Calculated properties

| Compound | System | Method | Remark | Result |
|---|---|---|---|---|
| splitting of surface-bound HCOOH into surface-bound CHOH and O on the rhodium (111) surface already carrying 1.9 ethylcyclopentadienyl ligands per square nanometer | supercell area of 1.57 nm² | harmonic transition-state theory on r2SCAN+rVV10//rev-vdW-DF2 | the same calculation in rev-vdW-DF2 missed its lab check on clean surfaces' barriers; the slab's lower magnetic state isn't used | log10 k_fwd (s⁻¹) at 200 °C 2.5; log10 k_fwd (s⁻¹) at 300 °C 4.2; log10 k_fwd (s⁻¹) at 400 °C 5.5; common logarithm of the rate constant of the back reaction in s⁻¹ per site, at 300 °C and unit coverages 6.6 |
| conversion of adsorbed Cp to adsorbed CHCHCHCHCH on Ir(100) | - | harmonic transition-state theory on optB88-vdW//rev-vdW-DF2 | the same calculation in rev-vdW-DF2 missed its lab check on barriers | log10 k_fwd (s⁻¹) at 200 °C 2.6; log10 k_fwd (s⁻¹) at 300 °C 4.3; log10 k_fwd (s⁻¹) at 400 °C 5.6; lg(k_rev/s⁻¹) at 300 °C 7.4 |